Computed values

crystal	symmetry	method	remark	result
W2CoB2	Immm	PBEsol + Boltzmann transport	the same calculation in r2SCAN missed its lab check	electron mean free path at 295 K, as ρλ over the phonon-limited resistivity (along a) 6.06 nm; electron mean free path at 295 K, as ρλ over the phonon-limited resistivity (along b) 6.53 nm; electron mean free path at 295 K, as ρλ over the phonon-limited resistivity (along c) 6.30 nm; current-weighted electron mean free path at 295 K (along a) 6.37 nm; current-weighted electron mean free path at 295 K (along b) 7.06 nm; current-weighted electron mean free path at 295 K (along c) 6.73 nm
Al₄Ca	#139	RPBE + Boltzmann transport	the same calculation in r2SCAN missed its lab check	electron mean free path at 295 K, as ρλ over the phonon-limited resistivity (along a) 7.57 nm; electron mean free path at 295 K, as ρλ over the phonon-limited resistivity (along c) 7.08 nm; current-weighted electron mean free path at 295 K (along a) 8.47 nm; current-weighted electron mean free path at 295 K (along c) 7.55 nm
hexagonal molybdenum phosphide	-	PBEsol + Boltzmann transport	the same calculation in r2SCAN missed its lab check	electron mean free path at 295 K, as ρλ over the phonon-limited resistivity (along a) 11.1 nm; electron mean free path at 295 K, as ρλ over the phonon-limited resistivity (along c) 10.9 nm; current-weighted electron mean free path at 295 K (along a) 11.4 nm; current-weighted electron mean free path at 295 K (along c) 11.7 nm
D022 TaNi3	I4/mmm	PBEsol + Boltzmann transport	the same calculation in r2SCAN missed its lab check	electron mean free path at 295 K, as ρλ over the phonon-limited resistivity (along a) 14.7 nm; electron mean free path at 295 K, as ρλ over the phonon-limited resistivity (along c) 12.9 nm; current-weighted electron mean free path at 295 K (along a) 15.2 nm; current-weighted electron mean free path at 295 K (along c) 14.3 nm
D022 TaPd₃	-	PBEsol + Boltzmann transport	the same calculation in r2SCAN missed its lab check	electron mean free path at 295 K, as ρλ over the phonon-limited resistivity (along a) 16.0 nm; electron mean free path at 295 K, as ρλ over the phonon-limited resistivity (along c) 14.8 nm; current-weighted electron mean free path at 295 K (along a) 16.7 nm; current-weighted electron mean free path at 295 K (along c) 16.4 nm
Li₂PdAl	#216	r2SCAN + Boltzmann transport	this method missed its lab check	electron mean free path at 295 K, as ρλ over the phonon-limited resistivity 11.0 nm; current-weighted electron mean free path at 295 K 11.7 nm
LiIrAl₂	#225	RPBE + Boltzmann transport	the same calculation in r2SCAN missed its lab check	electron mean free path at 295 K, as ρλ over the phonon-limited resistivity 8.36 nm; current-weighted electron mean free path at 295 K 9.64 nm
C14 ScRu₂	-	r2SCAN + spin-orbit coupling + Boltzmann transport	the same calculation in r2SCAN missed its lab check; the mean free path is too short for Boltzmann transport to be reliable	electron mean free path at 295 K, as ρλ over the phonon-limited resistivity (along a) 1.65 nm; electron mean free path at 295 K, as ρλ over the phonon-limited resistivity (along c) 1.38 nm; current-weighted electron mean free path at 295 K (along a) 2.01 nm; current-weighted electron mean free path at 295 K (along c) 1.54 nm
PdIn	Pm-3m	r2SCAN + spin-orbit coupling + Boltzmann transport	the same calculation in r2SCAN missed its lab check	electron mean free path at 295 K, as ρλ over the phonon-limited resistivity 8.66 nm; current-weighted electron mean free path at 295 K 9.73 nm
half-Heusler MgPdSb	-	r2SCAN + Boltzmann transport	this method missed its lab check	electron mean free path at 295 K, as ρλ over the phonon-limited resistivity 11.1 nm; current-weighted electron mean free path at 295 K 11.8 nm
L21 Ni₂HfAl	-	PBEsol + Boltzmann transport	the same calculation in r2SCAN missed its lab check; the mean free path is too short for Boltzmann transport to be reliable	electron mean free path at 295 K, as ρλ over the phonon-limited resistivity 2.60 nm; current-weighted electron mean free path at 295 K 3.07 nm
L10 MgIn	-	r2SCAN + Boltzmann transport	this method missed its lab check	electron mean free path at 295 K, as ρλ over the phonon-limited resistivity (along a) 15.5 nm; electron mean free path at 295 K, as ρλ over the phonon-limited resistivity (along c) 14.3 nm; current-weighted electron mean free path at 295 K (along a) 16.4 nm; current-weighted electron mean free path at 295 K (along c) 15.2 nm
B20 CoSi	P213	PBEsol + Boltzmann transport	the same calculation in r2SCAN missed its lab check	electron mean free path at 295 K, as ρλ over the phonon-limited resistivity 15.1 nm; current-weighted electron mean free path at 295 K 26.9 nm
Heusler LuCu₂In	#225	PBEsol + Boltzmann transport	the same calculation in r2SCAN missed its lab check	electron mean free path at 295 K, as ρλ over the phonon-limited resistivity 9.54 nm; current-weighted electron mean free path at 295 K 10.3 nm
MgPd5P	P4/mmm	r2SCAN + spin-orbit coupling + Boltzmann transport	the same calculation in r2SCAN missed its lab check	electron mean free path at 295 K, as ρλ over the phonon-limited resistivity (along a) 17.0 nm; electron mean free path at 295 K, as ρλ over the phonon-limited resistivity (along c) 15.9 nm; current-weighted electron mean free path at 295 K (along a) 18.8 nm; current-weighted electron mean free path at 295 K (along c) 17.0 nm
LiIrIn₂	#225	r2SCAN + spin-orbit coupling + Boltzmann transport	the same calculation in r2SCAN missed its lab check	electron mean free path at 295 K, as ρλ over the phonon-limited resistivity 9.69 nm; current-weighted electron mean free path at 295 K 10.6 nm